Calculated properties

According to r2SCAN, KZr3C2S2 (R-3m, rhombohedral) has a magnetization M of 0.00 μ_B/atom.

According to r2SCAN+rVV10, HfTa5O8(PO4)2(P2O7)F3 (P-1, triclinic) has a magnetization M of 0.00 μ_B/atom.

At the PBE0 level, B2O3 (boron oxide) (Pbcn, orthorhombic) shows a magnetization M of 0.00 μ_B/atom.

According to HSE06, Ca11Pt2Ge17O48 (P1) has a magnetization M of 0.00 μ_B/atom.

According to HSEsol, Cu16Zn7InSn8PTe7Se24 (Cm, monoclinic) has a magnetization M of 0.00 μ_B/atom.

According to r2SCANh, TlZn7Sc15HfO32 (Cm, monoclinic) has a magnetization M of 0.00 μ_B/atom.

According to r2SCAN, Ru4GaAl4Ge (Pmm2, orthorhombic) has a magnetization M of 0.00 μ_B/atom.

At the PBEsol level, Zr9N10 (P63/mmc, hexagonal) shows a magnetization M of 0.00 μ_B/atom.

At the r2SCAN level, NaSrSnSe (F-43m, cubic) shows a magnetization M of 0.00 μ_B/atom.

At the PBEsol level, W3CoGa2C (Fd-3m) shows a magnetization M of 0.00 μ_B/atom.

At the rev-vdW-DF2 level, GeAs (R3m) shows a magnetization M of 0.00 μ_B/atom.

At the r2SCAN level, Nb2MoIn (I4/mmm) shows a magnetization M of 0.00 μ_B/atom.

According to r2SCAN, NiIr2Ge6 (P-3m1) has a magnetization M of 0.00 μ_B/atom.

At the HSE06 level, Ba16TiOsW6O40 (P1, triclinic) shows a magnetization M of 0.00 μ_B/atom.

At the r2SCAN level, Sc30Si19 (P-31m) shows a magnetization M of 0.00 μ_B/atom.

According to r2SCAN+rVV10, KLi2Sb (Fm-3m, cubic) has a magnetization M of 0.00 μ_B/atom.

According to r2SCAN, BaCaScGaSnO3 (P4/nmm, tetragonal) has a magnetization M of 0.00 μ_B/atom.

According to r2SCAN, Ag3SnGe4P6 (I-42m) has a magnetization M of 0.00 μ_B/atom.

According to r2SCAN+rVV10, Zr8O8TeSe3S4 (P4mm, tetragonal) has a magnetization M of 0.00 μ_B/atom.

According to HSE06, Pb15NiS32 (C2, monoclinic) has a magnetization M of 0.04 μ_B/atom.

At the r2SCAN level, KZr2TiN4 (R-3m, rhombohedral) shows a magnetization M of 0.00 μ_B/atom.

At the r2SCAN+rVV10 level, Ra2Ba2O(O2)3 (C2/m, monoclinic) shows a magnetization M of 0.00 μ_B/atom.

According to r2SCAN, W7Ge2 (I4/mmm, tetragonal) has a magnetization M of 0.00 μ_B/atom.

At the HSE06 level, AgBi2TaTe2O10 (P-1, triclinic) shows a magnetization M of 0.00 μ_B/atom.